Formula & Symmetry & Functional & Result \\
\hline
monoclinic Ga2Se3 & - & GGA-PBEsol & elastic Debye temperature 234.4 K \\
tetragonal AlAuSe2 & P-4m2 & rVV10 & lowest optical phonon at the zone centre (negative if imaginary) -96.20 cm⁻¹ \\